Calculations on the gallium indium antimonide Ga5In3Sb8 [P3m1, trigonal] with r2SCAN+rVV10 yield an average volume per atom of 30.8 Å3/atom.
With CHGNet 0.3.0 (machine-learned potential), we obtain for Pt4AgTiCu4 intermetallic [Pmmm, orthorhombic] (-3% isotropic strain within the (100) plane) an average volume per atom of 14.3 Å3/atom.
With HISS, we obtain for the titanium niobium carbide TiNb3C2 [P3m1, trigonal] an average volume per atom of 13.5 Å3/atom.
With HSE, we obtain for In2Al2P3As [P-4m2, tetragonal] (ε_[110] = +1.5%, uniaxial) an average volume per atom of 23.7 Å3/atom.